tetragonal Nb2CN in P4/mmm, sheared by +4.5% between the [001] and [110] axes / PET-OMat-S (machine-learned potential) / energy relative to the unstrained structure: 6.879 meV per atom / τ_shear: 4.364 GPa
tetragonal strontium hafnium oxide (SrHfO3) in P4/mbm, biaxially strained by -4.5% in the (110) plane / PBEsol (remark: doubtful) / energy relative to the unstrained structure: 76.92 meV per atom
half-Heusler MgCuBi in F-43m, +2.25% biaxial strain parallel to (110), zero out-of-plane strain / PET-OMAD-S (machine-learned potential) / energy relative to the unstrained structure: 8.363 meV per atom / average in-plane stress (tensile positive): 2.662 GPa
alpha-nickel monosulfide, biaxially strained by +1.2% in the (0001) plane / MACE-MPA-0 (machine-learned potential) / energy relative to the unstrained structure: 2.350 meV per atom / average in-plane stress (tensile positive): 2.314 GPa
Ge5SiN8 in I-4, -4.5% biaxial strain in the (100) plane, other dimensions held / PET-OMAD-S+D3(BJ) (machine-learned potential) / energy relative to the unstrained structure: 61.84 meV per atom / average in-plane stress (tensile positive): -21.14 GPa
monoclinic SnSiGe in Cm, +1.6% biaxial strain parallel to (100), zero out-of-plane strain / GFN1-xTB (tight binding) / energy relative to the unstrained structure: 6.531 meV per atom / average in-plane stress (tensile positive): 2.384 GPa
Sc2S3 in C2/m, +1% uniaxial strain along [010] / PBE / energy relative to the unstrained structure: 0.646 meV per atom / σ_uniaxial (tensile > 0): 1.062 GPa
zinc-blende InP in F-43m, +3% biaxial strain in the (001) plane, other dimensions held / PBE+D3(BJ) / energy relative to the unstrained structure: 19.24 meV per atom / average in-plane stress (tensile positive): 3.733 GPa
rhombohedral ordered In0.75Al0.25P in R3m, biaxially strained by -2% in the (0001) plane / PBEsol / energy relative to the unstrained structure: 9.259 meV per atom / average in-plane stress (tensile positive): -3.123 GPa
orthorhombic ordered W0.75Mo0.25Se2 in Imm2, biaxially strained by -1.5% in the (010) plane / GFN1-xTB (tight binding) / energy relative to the unstrained structure: 5.165 meV per atom / average in-plane stress (tensile positive): -2.986 GPa
α-platinum(IV) oxide in P-3m1, +3.6% biaxial strain parallel to (0001), zero out-of-plane strain / PET-MAD-S 1.6+D3(BJ) (machine-learned potential) / energy relative to the unstrained structure: 43.14 meV per atom / average in-plane stress (tensile positive): 15.84 GPa
Zn2SSe in P3m1, +1% biaxial strain in the (11-20) plane / Stillinger-Weber (force field) / energy relative to the unstrained structure: 1.718 meV per atom / average in-plane stress (tensile positive): 1.238 GPa